DFT results

When a La dopant on a Hf site adjacent to a W dopant on a Hf site in monoclinic hafnia (P21/c, no. 14) (charge +1, atom: W with 7 O at 1.86 to 2.24 Å, part of the defect) is calculated with HSE06 ΔSCF on r2SCAN geometries (remark: such values missed their lab check, which had only other elements), the W 4f core-level binding energy shift relative to substitutional W on the Hf site in charge state +2 is -0.36 eV.
When a Ta dopant on a W site adjacent to a vacant Se site in 2H-tungsten diselenide (2H polytype, at the measured lattice, charge -1, atom: W with 5 Se at 2.50 to 2.54 Å and 1 Ta at 3.09 Å, 2.5 Å from the defect) is calculated with PBEsol ΔSCF on r2SCAN geometries (remark: such values missed their lab check, which had only other elements), the W 4f binding energy shift with respect to the pristine bulk is -0.50 eV.